{"compound": "ScNbH2", "space_group": "No. 47", "system": "+1.2% biaxial strain in the (100) plane", "method": "DFT-PBE", "density of states within about 0.2 eV of the Fermi level [states/eV per atom]": 0.460, "energy relative to the unstrained cell [meV/atom]": 2.388, "mean in-plane stress, positive in tension [GPa]": 2.979}
{"compound": "Hf3NbO8", "space_group": "No. 38", "method": "WC", "volume [Å³ per atom]": 11}
{"compound": "NiFe", "space_group": "R-3m", "method": "DFT-PBEsol", "Drude plasma energy (along c) [eV]": 5.491, "resistivity times mean free path, ρλ (mean over directions) [10⁻¹⁶ Ω m²]": 6.578, "resistivity times mean free path, ρλ (in the basal plane) [10⁻¹⁶ Ω m²]": 5.745, "resistivity times mean free path, ρλ (along c) [10⁻¹⁶ Ω m²]": 9.267}
{"compound": "AgRu3", "space_group": "Pm-3m", "method": "DFT (LDA)", "remark": "doubtful", "longitudinal speed of sound in a polycrystal [km/s]": 6.060, "transverse speed of sound in a polycrystal [km/s]": 3.104, "elastic Debye temperature [K]": 430.9}
{"compound": "MgZn4O5", "space_group": "No. 119", "system": "+1% biaxial strain in the (110) plane", "method": "DFT-PBEsol", "mean electron effective mass [electron masses]": 0.18}
{"compound": "HfZrTi2O8", "space_group": "No. 38", "method": "DFT (r2SCAN)", "calculated band gap [eV]": 2.8}
{"compound": "ZrB12", "space_group": "Fm-3m", "method": "RPBE", "density of states within about 0.4 eV of the Fermi level [states/eV per atom]": 0.100}
{"compound": "CrF2", "space_group": "P21/c", "system": "+0.75% uniaxial strain along [100]", "method": "DFT (r2SCAN)", "longest distance from F to its first shell of neighbours [Å]": 1.997, "mean transverse strain [%]": -0.273}
{"compound": "CaCd2", "space_group": "Imma", "system": "on the lattice of CaZn2", "method": "DFT-PBEsol", "mean distance to the nearest neighbour [Å]": 2.727, "mean distance from the Cd site to its 4 nearest neighbours [Å]": 2.629}
{"compound": "Sr5V2CrO10", "space_group": "No. 8", "method": "PBE+U", "net magnetic moment [μB per atom]": 0.0}
{"compound": "Ga2In2AsSb3", "space_group": "No. 6", "method": "DFT (r2SCAN)", "density [g/cm³]": 5.532, "mean distance to the nearest neighbour [Å]": 2.611, "lattice constant a [Å]": 7.641, "lattice constant b [Å]": 4.409, "lattice constant c [Å]": 7.647, "β of the conventional cell [°]": 109.4}
{"compound": "Ba2FeNbO6", "space_group": "No. 38", "system": "+1.6% biaxial strain in the (001) plane, other dimensions held", "method": "DFT-PBE", "density of states within about 0.2 eV of the Fermi level [states/eV per atom]": 0.229, "spin polarisation near the Fermi level [%]": -60.40, "largest spin moment on one atom [μB]": 3.605, "mean in-plane stress, positive in tension [GPa]": 4.034}
{"compound": "Re3Ir", "space_group": "No. 139", "system": "+1% biaxial strain in the (001) plane", "method": "MACE-MPA-0 (machine-learned potential)", "volume [Å³ per atom]": 15}
{"compound": "Hf2ZrTiSe8", "space_group": "No. 82", "method": "DFT-PBE", "remark": "doubtful: the gap is so narrow that the bands may be inverted", "hole mass (harmonic mean over directions) [m_e]": 0.320}
{"compound": "MoSSe", "space_group": "No. 187", "system": "-1.6% biaxial strain in the (0001) plane", "method": "GFN1-xTB (tight binding)", "remark": "doubtful: it relaxed to a cell whose proportions differ from the given one's by over 8%", "volume [Å³ per atom]": 18}
{"compound": "Ga3AlAs4", "space_group": "No. 156", "system": "+0.5% biaxial strain in the (0001) plane", "method": "DFT-PBEsol", "lattice constant a [Å]": 4.031, "lattice constant c [Å]": 26.35, "density [g/cm³]": 4.798, "mean distance to the nearest neighbour [Å]": 2.468, "shortest distance from Al to its first shell of neighbours [Å]": 2.464, "longest distance from Al to its first shell of neighbours [Å]": 2.470}